cubic CdS (F-43m), interstitial iron atom (Fe_i) / DD-RSH-CAM (remark: a lower state may be missing; a charge may not be stable; this method missed its lab check on levels) / zero-phonon energy for electron capture at a centre of charge +3: 2.45 eV / structural relaxation energy after a defect of charge +3 captures an electron: 0.54 eV / ⟨ħω⟩ (e⁻ capture, initial q = +3): 33 meV / lower bound on the HR factor for electron capture at charge +3: 16.5 / classical activation energy for non-radiative electron capture by a centre of charge +3: 1.70 eV / emission maximum assuming radiative electron capture by a center of charge +3: 1.91 eV
ScAl7N8 (Cm), palladium atom occupying a scandium lattice site (PdSc), ordered phase of the alloy / r2SCAN with HSE06 band edges / ZPL (h⁺ capture at q = -1): 3.01 eV / lattice relaxation energy for hole capture by the -1 charge state: 0.50 eV / ⟨ħω⟩ (h⁺ capture, initial q = -1): 76 meV / lower-bound estimate of the Huang–Rhys parameter S for hole trapping in charge state -1: 6.6 / classical energy barrier for hole capture by multiphonon emission at charge -1: 3.18 eV / PL band width W(300 K) for hole capture by the -1 state: 0.48 eV
MgZn3Se4 (P-43m), P on Zn's site, an ordered alloy / DD-RSH-CAM / ZPL (h⁺ capture at q = 0): 2.02 eV / lattice relaxation energy for hole capture by the 0 charge state: 1.01 eV / ⟨ħω⟩ (h⁺ capture, initial q = 0): 21 meV / lower-bound estimate of the Huang–Rhys parameter S for hole trapping in charge state 0: 47.6 / classical energy barrier for hole capture by multiphonon emission at charge 0: 0.25 eV / photoluminescence peak energy for radiative recombination of a valence-band hole with the defect in charge state 0: 1.01 eV
cristobalite-like GeSe2 (I-42d), Pd on Ge's site / HSE06 / ZPL (h⁺ capture at q = -2): 1.58 eV / lattice relaxation energy for hole capture by the -2 charge state: 0.33 eV / ⟨ħω⟩ (h⁺ capture, initial q = -2): 18 meV / lower-bound estimate of the Huang–Rhys parameter S for hole trapping in charge state -2: 18.2 / classical energy barrier for hole capture by multiphonon emission at charge -2: 1.18 eV / photoluminescence peak energy for radiative recombination of a valence-band hole with the defect in charge state -2: 1.25 eV
cubic SrTiO3 (Pm-3m), rhodium atom occupying a titanium lattice site (RhTi) / DD-RSH-CAM / zero-phonon energy for electron capture at a centre of charge 0: 2.74 eV / structural relaxation energy after a defect of charge 0 captures an electron: 0.94 eV / ⟨ħω⟩ (e⁻ capture, initial q = 0): 90 meV / lower bound on the HR factor for electron capture at charge 0: 10.5 / classical activation energy for non-radiative electron capture by a centre of charge 0: 0.86 eV / emission maximum assuming radiative electron capture by a center of charge 0: 1.80 eV
rhombohedral MoS2, lithium atom occupying a molybdenum lattice site (LiMo) / HSE06 / ZPL (h⁺ capture at q = -2): 0.73 eV / lattice relaxation energy for hole capture by the -2 charge state: 0.03 eV / photoluminescence peak energy for radiative recombination of a valence-band hole with the defect in charge state -2: 0.70 eV / PL band width W(300 K) for hole capture by the -2 state: 0.09 eV
Mg3CdTe4 (P-43m), hafnium atom occupying a cadmium lattice site (HfCd), ordered phase of the alloy / HSE06 / ZPL (h⁺ capture at q = +1): 1.38 eV / lattice relaxation energy for hole capture by the +1 charge state: 0.31 eV / ⟨ħω⟩ (h⁺ capture, initial q = +1): 26 meV / lower-bound estimate of the Huang–Rhys parameter S for hole trapping in charge state +1: 11.8 / classical energy barrier for hole capture by multiphonon emission at charge +1: 0.95 eV / photoluminescence peak energy for radiative recombination of a valence-band hole with the defect in charge state +1: 1.08 eV
Ga7AlAs8 (F-43m), chromium atom occupying a gallium lattice site (CrGa), ordered compound, not a random alloy, Wyckoff site 4a, 4 × As at d_avg = 2.46 Å / HSE06 (remark: this method missed its lab check on levels) / zero-phonon energy for electron capture at a centre of charge 0: 0.82 eV / structural relaxation energy after a defect of charge 0 captures an electron: 0.12 eV / ⟨ħω⟩ (e⁻ capture, initial q = 0): 24 meV / lower bound on the HR factor for electron capture at charge 0: 5.1 / classical activation energy for non-radiative electron capture by a centre of charge 0: 0.97 eV / emission maximum assuming radiative electron capture by a center of charge 0: 0.69 eV